Computed values

[DD-PBE0 on HSE06 geometries] 4H-SiC, scandium replacing silicon paired with a silicon antisite on the carbon site, 4H polytype, charge 0, spin 1/2, on the quasi-cubic site of C and the quasi-cubic site of Si, about C3v symmetry, nucleus: C with 4 Si at 1.86 to 1.89 Å, 3.18 Å from the atom with the most spin, mean of 6 alike: isotropic ¹³C hyperfine coupling a = -1.20 MHz, axial ¹³C hyperfine coupling b (A∥ = a + 2b) = -0.20 MHz, net spin on the atom (in its Voronoi cell) = -0.001 electrons